First-principles data

transition-state theory with Eckart tunneling on ωB97M-V//ωB97X-D3(BJ) gives the gas-phase protolysis WH2Cp2 + (CH3)3CNH2 → WH((CH3)3CNH)Cp2 + H2 (remark: this method missed its lab check on rates) a log10 of the reaction efficiency k/k_coll at 100 °C in the high-pressure limit of -43.7, a log10 of the reaction efficiency k/k_coll at 200 °C in the high-pressure limit of -35.8, a log10 of the reaction efficiency k/k_coll at 300 °C in the high-pressure limit of -30.6 and a log10 of the reaction efficiency k/k_coll at 400 °C in the high-pressure limit of -26.9.
harmonic transition-state theory on r2SCAN+rVV10//rev-vdW-DF2 gives *Mo(NH3)P(PF3)3 → *MoP(PF3)3 + *NH3 on β-Mo2N(001) (Mo/N-terminated) (remark: the same calculation in rev-vdW-DF2 missed its lab check on barriers) a log₁₀ of the forward rate constant kf (s⁻¹) at 200 °C of 12.2, a log₁₀ of the forward rate constant kf (s⁻¹) at 300 °C of 12.5 and a log₁₀ of the forward rate constant kf (s⁻¹) at 400 °C of 12.6.
LAK on r2SCAN geometries gives SiGe (space group F-43m) doped with 7.3×10²⁰ cm⁻³ Zn occupying 3.12% of the Ge sublattice (ordered alloy, periodic array of neutral dopants, at the undoped r2SCAN lattice, no spin-orbit coupling) (remark: not checked against measurements) a doping shift ΔEv of the lowest-energy component of the split VB edge of -0.636 eV, a Bloch spectral weight of the lowest level of the split VBM of 15 %, a shift caused by doping in the second lowest of the levels split from the top of the valence band of 0.269 eV and a weight of the second-lowest split VBM level in the spectral function of 83 %.
HSE06 on r2SCAN geometries predicts that a Zn atom (with a share of the trapped electrons; neighbours O at 1.93, 2.02 and 2.12 Å; nearest metal Zn at 2.51 Å; 2.54 Å from the defect) at interstitial H (charge -1; as a hydroxyl; nearest metals Zn at 2.5 Å, Ga at 2.5 Å, Zn at 2.5 Å, Ga at 2.7 Å and Zn at 3.0 Å) in a-InGaZnO (In:Ga:Zn = 1:3:6) (remark: such values missed their lab check; a learned potential made the glass; metals trap two of the electrons, and in HSE06 such forms are almost never as stable as charge +1; includes a lasting rearrangement of the glass) has a ⁶⁷Zn quadrupolar coupling constant C_Q of -21.3 MHz and an asymmetry parameter η of the electric field gradient tensor of 0.26.
r2SCAN predicts that an O atom (bonded to 1 In and 2 Ga at 1.83 to 2.21 Å) in amorphous In-Ga mixed oxide with a molar In-to-Ga ratio of 3:1 (defect-free, quenched sample 6) (remark: such values missed their lab check; a learned potential made the glass) has a NQCC C_Q for ¹⁷O of 5.92 MHz and an asymmetry parameter η of the electric field gradient tensor of 0.44.
optB86b-vdW on r2SCAN geometries predicts that vacancy-mediated Co diffusion in platinum dialuminide (PtAl2) [Fm-3m] (on Al's site, paired with a vacancy of Al) (remark: the same calculation in r2SCAN missed its lab check) has a diffusion activation energy at constant vacancy concentration of 1.00 eV.
DD-RSH-CAM predicts that Zn-site Ru in zinc-blende ZnS has a most positive stable charge state of 2 e and a lowest value of q among the stable charge states of -1 e.
r2SCAN predicts that Cu at the Σ5 (001) twist boundary in face-centred cubic Al (most stable site, one solute atom per 0.80 nm²) has a solute-to-nearest-Al distance for the Cu solute of 2.53 Å and a Voronoi volume of the Cu solute of 14.5 Å3.
ωB97M-V/SMD//B3LYP-D4 predicts that the aqueous cleavage of the Si-O bond of Si(OH)3-OH by water (helped by F⁻) (3 further explicit waters, etchant at 1 mol/L, associative path) (remark: this method missed its lab check) has an electronic part (gas phase) of the Gibbs activation barrier at 25 °C of -25.5 kJ/mol, an implicit solvation term in ΔG‡ (25 °C) of 42.3 kJ/mol, a ΔZPE‡ at 25 °C of 5.9 kJ/mol, a thermal contribution to the activation enthalpy (excluding zero-point energy) at 25 °C of -6.4 kJ/mol and an entropy correction (-TΔS) to the Gibbs activation energy at 25 °C of 66.1 kJ/mol.
r2SCAN gives an In atom (neighbours O at 2.10, 2.12, 2.16, 2.18 and 2.22 Å; nearest metal In at 3.07 Å; 2.37 Å from the defect) at an O vacancy with one H 3.6 Å away (charge 0; as H on metal; the missing O was bonded to 4 In; the metals nearest to the vacant site are In at 2.0 Å, In at 2.2 Å, In at 2.4 Å, In at 2.5 Å and In at 3.5 Å) in amorphous In-Zn mixed oxide with a molar In-to-Zn ratio of 5:1 (remark: not checked against measurements; a learned potential made the glass; it may ionize in a larger cell; this method's Ga and In couplings were 30 to 70% too small in two measured radicals; the isotropic part lacks core polarization; this form is never the stable one in HSE06) an isotropic ¹¹⁵In HFCC of 143 MHz, a principal ¹¹⁵In hyperfine coupling constant of least magnitude of 140 MHz, an intermediate-magnitude principal value of the ¹¹⁵In hyperfine tensor of 140 MHz and a principal ¹¹⁵In hyperfine coupling constant of greatest magnitude of 147 MHz.
r2SCAN+rVV10 gives an MFM capacitor at V = 0 (film: Pca21 Hf0.5Zr0.5O2 (001), both electrodes: TiN (111) with Ti termination) (8 cation planes thick, ordered alloy, rock-salt TiN strained to fit the film, single domain, polarization counted from cubic fluorite, with Ga in place of all the outermost cations and 1/2 O removed for each outermost cation at its top interface, polarized away from the top interface) (remark: not checked against measurements; the film became distorted at an interface) an average out-of-plane polar displacement of cations relative to anions in the bulk of 0.29 Å.
r2SCAN+rVV10 predicts that the band of the rock of CH3 bonded to C (mixed with the twist of CH2 bonded to C and Zn; the highest in wavenumber of 5 such; one mode per cell) at the reacting site after the step ZnEt2 → ZnEt* + Et* on adsorbate-free Mo(110) (1.1 nm² cell) (remark: not checked against measurements; the product may have lower forms) has an infrared intensity per cell for polarization perpendicular to the surface of 0.0 km/mol.
DD-RSH-CAM gives Ga-site Sb in ordered Ga0.25Al0.75P [P-43m] (an ordered alloy) a most positive stable charge state of 2 e.
HSE06 gives extra H atom at an interstitial site near the amorphous Y2O3/amorphous SiO2 interface (5.6 Å into the amorphous Y2O3 from interface 2, bonded to 1 O + 1 Y at charge +1, bonded to 4 Y at charge -2, Fermi level at the VBM of amorphous Y2O3, against H2 molecules) (remark: one site in one model; the H stays a proton, with its electrons on the stack's own atoms; not checked against measurements) an E^f (q = 0) of 1.09 eV.
optB88-vdW//rev-vdW-DF2 predicts that the reaction SiH2Cl2* → SiH2Cl* + Cl* on Si-terminated CoSi2(111) precovered with 1.8 PF3 per nm² (1.12 nm² cell) (remark: the same calculation in rev-vdW-DF2 missed its lab check on clean surfaces' barriers) has an Ea from the adsorbed reactant of 0.81 eV, an activation energy of the reverse reaction from the separately adsorbed products of 1.26 eV and a transition-state level on the energy profile, with the gas-phase reactant as zero of 0.26 eV.
LDA gives the monoclinic polymorph of Hf0.5Zr0.5O2 (space group P21/c) (clamped to the polar phase's (011) plane at +3% biaxial strain, in its own lowest orientation, one quasi-random Hf16Zr16O64 cell) (remark: not checked against measurements) an energy above the polar Pca2_1 film of -29.5 meV per formula unit.
r2SCAN gives a Ge vacancy near the interface of pseudomorphic Si on Si0.75Ge0.25(001) (2.1 Å into the Si0.75Ge0.25 from interface 1, at a site bonded to 4 Si) (remark: one site in one model; one charge is only metastable; a nearby site is lower; a lower state of another sort isn't counted; the same calculation in HSE06 missed its lab check) a thermodynamic charge transition level ε(+1/0) referenced to the Si0.75Ge0.25 valence band maximum of -0.08 eV.
HISS gives O vacancy close to the Si(001)/Si4O5N2 interface (4.7 Å into the amorphous Si4O5N2 from interface 1, total charge 0, reaction: among the atoms of Si-Si + HF, a step that breaks F-H and forms Si-H and Si-F) (remark: one path at one site in one model; the start is hardly a minimum; the reactants have a lower arrangement; the products have a lower arrangement; not checked against measurements) a ΔE = E_final − E_initial of -4.51 eV.
r2SCAN+rVV10 gives a C atom (in C5H7O2; bonded to H and 2 C) of reacted acetylacetone (enol) (split into C5H7O2 (on Si) and H (on Si)) on bare Si(111), with adatoms and rest atoms (2×2) (coverage 0.65 per nm²) (remark: the real surface's full reconstruction is left out; other products may be lower) a bond distance R(C–H) of 1.08 Å, a lower end of the C–C bond-length range of 1.39 Å, a longest C–C bond length of 1.40 Å and a Δz above the uppermost heavy atom of the adsorbate-free surface of 2.8 Å.
r2SCAN+rVV10 gives a top Mg atom (originally bonded to 5 F) carrying 2 CH3COO (the surface has 2 F fewer) on MgF2(110) (1.58 nm² cell) (remark: a state may be metastable) a Bader charge of the Mg atom of 1.79 e, a total ligand charge by Bader partitioning of -1.74 e, a displacement of the Mg atom away from the surface of 0.15 Å, a smallest bond length linking the magnesium atom to the surface of 2.00 Å and a number of bonds anchoring the magnesium atom to the surface that remain of 4.
optB88-vdW//rev-vdW-DF2 predicts that the reaction RhCl(PF3)2* → Rh(PF3)2* + Cl* on Rh(211) precovered with 11.2 B per nm² (1.78 nm² cell) (remark: the same calculation in rev-vdW-DF2 missed its lab check on clean surfaces' barriers; the surface itself rearranges; only an estimate, as no saddle converged; the clean surface's value is doubtful) has an ETS(covered) − ETS(clean), both relative to the gas phase of 0.37 eV.
binary-encounter-Bethe (BEB) theory on Hartree-Fock orbitals with an ωB97M-V threshold gives gaseous NiF(iPr-amd) (name: (N,N'-diisopropylacetamidinato)fluoronickel) (remark: not checked against measurements) a total electron-impact ionization cross section Q_ion(8 eV) of 0.0223 Å², a total electron-impact ionization cross section Q_ion(10 eV) of 0.385 Å², a total electron-impact ionization cross section Q_ion(12 eV) of 0.761 Å², a total electron-impact ionization cross section Q_ion(15 eV) of 2.27 Å², a total electron-impact ionization cross section Q_ion(20 eV) of 7.32 Å² and a total electron-impact ionization cross section Q_ion(30 eV) of 15.6 Å².
RPBE//rev-vdW-DF2 gives atomic I adsorbed on Ru(0001) precovered with 1.3 cod per nm² (1.59 nm² cell, cod: 1,5-cyclooctadiene) (remark: the same calculation in rev-vdW-DF2 missed its lab check on clean surfaces) a surface binding energy of the adsorbate, Eb (negative if bound) of -2.85 eV.
r2SCAN on HSE06 geometries predicts that Si on C's site in 3C-SiC [F-43m] (3C polytype, charge +1, spin 1/2, about Cs symmetry, nucleus: C with 4 Si at 1.85 to 1.91 Å, 3.15 Å from the atom with the most spin, mean of 2 alike) (remark: in a test radical the isotropic part was over 25% off the all-electron value) has an isotropic ¹³C hyperfine coupling constant of 15.7 MHz and a b(¹³C) (where A∥ = a + 2b) of 7.45 MHz.
r2SCAN gives C on O's site next to Ti on Hf's site in HfO2 [Pca21] (charge +2, at a 3-fold site of O, C1 symmetry) an average distance between the defect C atom and 2 neighboring O atoms of 1.471 Å and a net spin magnetic moment of 0 μ_B.
LAK on r2SCAN geometries gives a metal with a share of the trapped electrons at an O vacancy holding one H (charge -1; with two electrons trapped on metals) in amorphous InGaZnO4 quenched at 270 K/ps (remark: such values missed their lab check, which had only other elements; a learned potential made the glass; most sites may ionize in a larger cell; some sites aren't minima in HSE06; most sites include a lasting rearrangement of the glass; most sites are probably less stable than at charge +1) an average absolute ¹¹⁵In quadrupole coupling constant C_Q over 28 sites occupied by In of 316 MHz, a min abs(C_Q) for ¹¹⁵In over 28 sites where that atom is In of 97 MHz, a largest absolute ¹¹⁵In quadrupole coupling constant C_Q among 28 sites where the atom is In of 573 MHz, a ¹¹⁵In NQCC (C_Q) magnitude scatter (1σ, N = 28 In sites) of 110 MHz, an absolute value of C_Q(¹¹⁵In), averaged over the 10 sites with 3-fold oxygen coordination of 345 MHz and an absolute value of C_Q(¹¹⁵In), averaged over the 9 sites with 4-fold oxygen coordination of 271 MHz.
DD-PBE0 on HSE06 geometries gives the Mn-Li pair (Mn_Ga–Li_i) in gallium nitride (GaN) (charge 0, spin 5/2, about Cs symmetry, nucleus: Mn with 4 N at 1.99 to 2.15 Å and 1 Li at 2.31 Å, part of the defect and with the most spin) a Voronoi spin population of the atom of 4.485 electrons.
LC-ωPBE-D3(BJ)/SMD//B3LYP-D4 with no outer waters predicts that the aqueous conversion of [CuI2(H2O)3] (square pyramidal, doublet) to [CuI2(H2O)2] (square planar, doublet) (balanced by liquid water) (remark: not checked against measurements) has a ΔG° at 25 °C of -1.9 kJ/mol.
r2SCAN+rVV10 predicts that a C atom (bonded to 3 H and N; C-N 1.45 Å; one of 4 alike) of intact adsorbed HfCp(NMe2)3 on hydroxylated w-ZnO(0001) with a bridging OH coverage of 5.6 nm⁻² (coverage 0.92 per nm²) (remark: the slab has an unscreened polarization field; partly dissociated, with a bond stretched by over 18%; a bond of the surface opens) has a smallest bond length d(C–H) of 1.09 Å, a longest C–H bond length of 1.10 Å and a Δz above the uppermost heavy atom of the adsorbate-free surface of 4.5 Å.
r2SCAN ΔSCF predicts that an O atom (bonded to 3 Al at 1.73 to 1.82 Å; 2.7 Å from the defect's centre; 3.8 Å into the amorphous Al2O3 from the electrode's outer plane) at interstitial O (1.9 Å into the amorphous Al2O3 from the electrode's outer plane) in a stack of amorphous Al2O3 film with TiN(001) top and bottom electrodes (remark: atoms' shifts narrowly missed their lab check; one small model of the interface; the stack has a lower, rebuilt form; includes a wider rearrangement of the stack; the oxide's binding energies are probably too high) has an O 1s XPS peak position in binding energy (EF = 0, calibrated to one measured peak) of 532.57 eV.
r2SCAN predicts that an isolated [10-10] wire in vacuum, 0.64 nm in diameter, of Al3Pd2 [P-3m1] (15 atoms per repeat, as Al9Pd6, 300 K, current along the wire) (remark: not checked against measurements; partly reconstructed from the ideal cut) has a ballistic conductance for a Fermi level shift of -0.2 eV of 3.72 G₀, a ballistic conductance for a Fermi level shift of -0.1 eV of 3.76 G₀, a ballistic conductance for a Fermi level shift of +0.1 eV of 2.87 G₀ and a ballistic conductance for a Fermi level shift of +0.2 eV of 1.96 G₀.
HSE06 predicts that a Ti interstitial defect in ordered Ga0.75Al0.25P [P-43m] (an ordered alloy) (remark: a lower state may be missing; this method missed its lab check on levels) has an emission linewidth at 300 K for electron capture by the +2 charge state of 0.22 eV.